First-principles data

3C-SiC (F-43m), Sn on Si's site, neutral by DFT (r2SCAN) → separation between the tin atom and each of its 4 nearest carbon atoms 2.09 Å, Sn–C bond-stretching force constant (4 nearest C neighbours) 12.3 eV/Å²